{"compound": "As2Se3", "space_group": "C2/m", "system": "Ti interstitial defect", "method": "DD-RSH-CAM", "remark": "the guest may have taken a host atom's site; this charge state isn't settled", "Ti–Se nearest-neighbour bond length for charge +4 [angstrom]": 2.50, "Ti–Se nearest-neighbour bond length for charge +3 [angstrom]": 2.62, "Ti–As nearest-neighbour bond length for charge +2 [angstrom]": 2.54}
{"compound": "2H-MoSe2", "space_group": "P63/mmc", "system": "Ti at the Mo position", "method": "HSE06", "Ti–Se nearest-neighbour bond length for charge 0 [angstrom]": 2.52, "off-center displacement of Ti (charge state 0) [angstrom]": 0.02}